Computed values

* Ca2Zr3O8 (C2/m), (100) slab, 5.2 Å thin film: SG4 E_vac − E_CBM 0.8 eV
* FeAs4 (C2/m), (010) slab, 11.2 Å thin film: DFT (r2SCAN) E_vac − E_CBM 4.8 eV
* BaCeN2 (P63/mmc), (11-20) surface, 9.1 Å film: DFT (r2SCAN) E_vac − E_CBM 1.1 eV
* thallium gallium selenide (I4/mcm), (100) slab, 4.0 Å thin film: DFT-PBEsol E_vac − E_CBM 4.6 eV
* MgGa2GeO6 (C2/c), (110) surface, 12.9 Å film: DFT-PBEsol E_vac − E_CBM 5.2 eV
* elemental silicon (P21/m), (010) slab, d_slab = 7.7 Å, hydrogen termination: HLE16 E_vac − E_CBM 3.9 eV
* AgZn2BO4 (I-42m), (100) slab, 9.5 Å thin film: HLE17 E_vac − E_CBM 6.2 eV
* ordered Mg0.5Zn0.5S0.5Se0.5 (R3m), (11-20) slab, 8.0 Å thin film: DFT (r2SCAN) E_vac − E_CBM 3.2 eV
* AgInSeTe (R3m), (11-20) surface, 4.4 Å film: DFT (LDA) E_vac − E_CBM 4.2 eV
* Mg2Nb2O7 (C2/m), (010) slab, 4.4 Å thin film: DFT-PBEsol E_vac − E_CBM 2.8 eV
* ordered Ga0.75Al0.25P0.25As0.75 (P3m1), (11-20) slab, 5.9 Å thin film: DFT (r2SCAN) E_vac − E_CBM 4.5 eV
* YFBr2 (Immm), 2D sheet, thickness of 2 layers: HSEsol E_vac − E_CBM 3.4 eV
* ScSb3Se4Te2, sheet: DFT (r2SCAN) (remark: doubtful) E_vac − E_CBM 4.8 eV
* In2TeSe (P-3m1), sheet, 2 layers: r2SCAN+rVV10 E_vac − E_CBM 4.5 eV
* ordered Ga0.5Al0.5N, (010) thin film, slab thickness of about 8 Å: DFT-PBEsol E_vac − E_CBM 3.1 eV
* ordered LaPtSb0.5P0.5 (P3m1), (11-20) slab, 8.8 Å thin film: optB88-vdW E_vac − E_CBM 3.9 eV
* InMnF3 (C2/m), (100) surface, 21.6 Å film: hybrid DFT (HSE06) (remark: not the ground state) E_vac − E_CBM 2.6 eV
* ordered SnS0.5Se1.5 (Cm), 2D sheet, thickness of 2 layers: HLE16 (remark: doubtful) E_vac − E_CBM 6.2 eV
* monoclinic aluminum orthoniobate (C2/m), (110) slab, 10.7 Å thin film: SCAN E_vac − E_CBM 3.5 eV
* CrS2 (R3m), sheet, 3 layers: rVV10 (remark: doubtful) E_vac − E_CBM 5.2 eV
* MgB2F8 (C2/m), 2D sheet, thickness of 2 layers: rVV10 E_vac − E_CBM 2.8 eV
* Y2Sc2AlN5 (C2/m), (110) surface, 12.1 Å film: TASK E_vac − E_CBM 0.7 eV
* Ca2Hf3O8 (C2/m), (110) slab, 10.9 Å thin film: hybrid DFT (HSE06) E_vac − E_CBM 1.7 eV
* Tl2ReBr6 (C2/m), sheet, 2 layers: hybrid DFT (HSE06) (remark: not the ground state) E_vac − E_CBM 4.4 eV
* Zr4SnSe10 (C2/m), 2D sheet, thickness of 2 layers: HSE06+D3 E_vac − E_CBM 5.3 eV
* ZnIn2SnSb4 (I-42m), (100) slab, 16.0 Å thin film: DFT (r2SCAN) E_vac − E_CBM 4.6 eV
* Li4UO5 (I4/m), (110) slab, 4.7 Å thin film: hybrid DFT (HSE06) E_vac − E_CBM 2.1 eV
* ordered PtS1.5Se0.5 (Cm), 2D sheet, 1 layer thick: WC (remark: doubtful) E_vac − E_CBM 4.7 eV
* Rh2MoO6 (P42/mnm), (001) slab, 13.5 Å thin film: hybrid DFT (HSE06) (remark: doubtful) E_vac − E_CBM 3.7 eV
* ZrSSe (Pmn21), 2D sheet, thickness of 3 layers: r2SCAN+D3(BJ) (remark: doubtful) E_vac − E_CBM 5.2 eV
* Al6PAs5 (C2), (100) slab, 12.0 Å thin film: DFT (LDA) E_vac − E_CBM 4.6 eV
* copper aluminum selenide (R3m), (11-20) slab, 9.9 Å thin film: DFT-PBEsol E_vac − E_CBM 4.6 eV